optB88-vdW//rev-vdW-DF2 predicts that the reaction Ru(Me-amd)2(CO)* → Ru(Me-amd)2* + CO* on Ru(10-11) (Me-amd: N,N'-dimethylacetamidinate) (remark: the same calculation in rev-vdW-DF2 missed its lab check) has an Ea from the adsorbed reactant of 0.26 eV.
RPBE//rev-vdW-DF2 predicts that the dissociation of adsorbed SiCl3CH3 into adsorbed SiCl2CH3 and Cl on Mo(110) (remark: the saddle is mainly another motion than the bond's breaking; the reactant is unbound in this method, so this means little) has an Ea from the adsorbed reactant of 0.44 eV.